{"formula": "Ba2SrTi3O9", "sg": "Cmmm", "case": "+1.2% uniaxial strain along [100]", "xc": "r2SCAN", "longest Ti bond length in the first coordination shell [Å]": 2.018, "mean transverse strain ε_trans [%]": -0.265}